Computed values

Formula, Symmetry, Case, Functional, Strain averaged over the two transverse directions [%]
AlB2-type VB2, P6/mmm, +3% uniaxial strain along [0001], DFT (r2SCAN), -0.409